DFT results

We ran HSE06 on oxygen interstitial embedded in the layer of an unsupported 2H-MoSe2 monolayer and found that its lowest-energy charge state for a mid-gap Fermi level is 0.00 e and its q of the only stable charge state is 0.00 e.
We ran rev-vdW-DF2 on OH on S's site in free-standing monolayer 1T-ZrS2 and found that its lowest-energy charge state for a mid-gap Fermi level is 1 e.
When Sb_Sn substitutional impurity in free-standing monolayer SnSe with a puckered honeycomb lattice is calculated with r²SCAN+rVV10, the lowest-energy charge state for a mid-gap Fermi level is 1 e.
We ran rev-vdW-DF2 on an adatom of H on free-standing monolayer MoS2 (2H) under 2% biaxial tension and found that its lowest-energy charge state for a mid-gap Fermi level is 1 e.
When S-substitutional Au in freestanding ML 2H-WS2 is calculated with HSE06, the lowest-energy charge state for a mid-gap Fermi level is 0.00 e, the q_max (stable charge states) is 1 e and the most negative stable charge state is -1 e.
When tellurium interstitial embedded in the layer of an unsupported 2H-MoTe2 monolayer is calculated with dielectric-dependent range-separated hybrid r²SCAN (remark: a charge is only barely stable), the lowest-energy charge state for a mid-gap Fermi level is 0.00 e, the q_max (stable charge states) is 2 e and the most negative stable charge state is -1 e.
We ran HSE06 on Bi substituting for In in free-standing monolayer InSe (remark: a charge is only barely stable) and found that its lowest-energy charge state for a mid-gap Fermi level is 0.00 e, its q_max (stable charge states) is 2 e and its most negative stable charge state is 0.00 e.
When Br_Se defect in a free-standing 1T-HfSe2 monolayer is calculated with dielectric-dependent range-separated hybrid r²SCAN, the lowest-energy charge state for a mid-gap Fermi level is 1 e, the q_max (stable charge states) is 1 e and the most negative stable charge state is 0.00 e.